At the DFT (r2SCAN) level, Ge3Si2Sn in P3m1, No. 156 (biaxially strained by -0.5% in the (0001) plane) shows a cell volume per atom of 23.5 Å³/atom.

At the DFT (LDA) level, MgNiPtZn in F-43m (on the lattice of MgIrPtZn) shows a density of electronic states g(E) within roughly 0.2 eV on either side of the Fermi level of 0.480 states/eV per atom and a largest on-site spin moment of 0.000 Bohr magnetons.

According to WC, Ag2MgSiTe4 in I-42m, No. 121 (biaxially strained by -3% in the (100) plane) has a theoretical lowest direct band-gap energy E_dir of 0.475 eV.

According to PET-OMAD-S (machine-learned potential), CuIrY2 in P4/mmm, No. 123 has a bulk modulus K of 103 GPa.

At the WC level, MgCu2Se2 in R-3m (remark: doubtful: the gap is so narrow that the bands may be crossed or inverted) shows a theoretical band gap Eg of 0.09 eV.

According to PBEsol+D3(BJ), CdMgO2 in R-3m, No. 166 (biaxially strained by +0.8% in the (0001) plane) has an elastic strain energy of 1.104 meV atom⁻¹ and an average in-plane stress (tensile positive) of 2.201 GPa.

At the hybrid DFT (HSE06) level, Ca3Cu2Sr in P4mm, No. 99 shows a ΔHf of 0.00 eV atom⁻¹.

According to hybrid DFT (HSE06), Pb2Fe2OS2F2 in I4/mmm (at 2 GPa) has a largest on-site spin moment of 3.475 Bohr magnetons.